Compound  Space group  Case  expt.  Method  Remark  ΔEf [eV per atom]
LaFeC  Fmmm, orthorhombic  -  -  r²SCAN+rVV10  -  -0.10
Y₂Mo₂O₇  I4₁/a, tetragonal  -  -  r²SCAN+U  -  -2.96
Al₀.₈₆₇Ru₀.₁₃₃P  F4̄3m, cubic  random mixed crystal  -  r2SCAN meta-GGA  -  -0.60
beta-SnSe  Cmcm  -  formation enthalpy -94.5 kJ/mol (β, 298 K)  r²SCAN+rVV10  -  -0.46
Gd₂Si₀.₁₂₅Ge₀.₈₇₅O₅  P2₁/c, monoclinic  random mixed crystal  -  r2SCAN meta-GGA  -  -3.15
Cd₀.₇₄₃Zn₀.₂₅₇Se  F4̄3m, cubic  random mixed crystal  -  r²SCAN+rVV10  -  -0.74
YZr₂N₃  I4/mmm, tetragonal  -  -  r2SCAN meta-GGA  -  -1.92
Ni₀.₂₅Pd₀.₇₅Ge  Pnma, orthorhombic  random mixed crystal  -  r2SCAN meta-GGA  -  -0.36
BaCaNiZn  R3m, rhombohedral  -  -  r²SCAN+rVV10  -  -0.11
ReSeS  P1̄, triclinic  -  -  r²SCAN+rVV10  -  -0.57
SnS₁.₂₅₆O₀.₇₄₄  P3̄m1, trigonal  random mixed crystal  -  r²SCAN+rVV10  The cell didn't keep the structure that is given, since its atoms lie 0.36 Å (rms) from their sites, so its values are those of a distorted form  -0.91
Pt3In0.25Zn0.75  Pm-3m  random alloy  -  r2SCAN meta-GGA  -  -0.37
HfTa₃C₄  Pm3̄m, cubic  -  -  r2SCAN meta-GGA  -  -0.80
Ru₀.₅Rh₀.₅Al  Pm3̄m, cubic  random mixed crystal  -  r2SCAN meta-GGA  -  -0.99
CuC4NH3I  P-1  -  -  r²SCAN+rVV10  -  -0.04
Ca₂PtGe₃  P6/mmm, hexagonal  -  -  r2SCAN meta-GGA  -  -0.82
NiW0.375Mo0.625O4  P2/c  random alloy  -  r²SCAN+U  -  -1.82
Ag₄(SO₄)Te  P2₁3, cubic  -  -  r2SCAN meta-GGA  -  -0.75
CaAg₀.₂₅Pt₀.₇₅Sb  Pnma, orthorhombic  random mixed crystal  -  r2SCAN meta-GGA  -  -0.98
Ag₀.₂₅₄Pt₀.₇₄₆  Fm3̄m, cubic  random mixed crystal  -  r2SCAN meta-GGA  -  0.01
TiBi  P4/nmm, tetragonal  -  -  r²SCAN+rVV10  -  -0.23
V₀.₇₅Rh₀.₂₅O₂  Pmma, orthorhombic  random mixed crystal  -  r²SCAN+U  The cell didn't keep the structure that is given, since the atoms of one kind of site moved 0.17 Å together, so its values are those of a distorted form  -2.10
SrPbBr4  P2/m  -  -  r²SCAN+rVV10  -  -1.69
CoSn₀.₅Zr₁.₅  I4/mcm, tetragonal  random mixed crystal  -  r2SCAN meta-GGA  -  -0.23
Sr₆PN  C2/m, monoclinic  -  -  r²SCAN+rVV10  -  -0.58
Ta₀.₂₂₂V₀.₇₇₈Si₂  P6₂22, hexagonal  random mixed crystal  -  r2SCAN meta-GGA  -  -0.45
TlNb₂PS₁₀  Pc, monoclinic  -  -  r²SCAN+rVV10  -  -0.72
Ni₃Si₀.₅Ge₀.₅  Pm3̄m, cubic  random mixed crystal  -  r2SCAN meta-GGA  -  -0.34
PbZrO₃  Pnma, orthorhombic  -  -  r2SCAN meta-GGA  -  -2.70
EuNi₂Si₂  I4/mmm, tetragonal  -  -  r2SCAN meta-GGA  -  -0.69
CaZr₀.₅Rh₀.₅O₃  Pnma, orthorhombic  random mixed crystal  -  r2SCAN meta-GGA  -  -2.72
H-type La₂Si₂O₇  -  -  -  r2SCAN meta-GGA  -  -3.49